{"compound": "rock-salt TiN", "space_group": "Fm-3m", "system": "(001) surface, 8.4 Å film", "method": "AM05", "remark": "doubtful: it includes the strain energy of another functional's geometry", "surface energy [J/m²]": 1.55}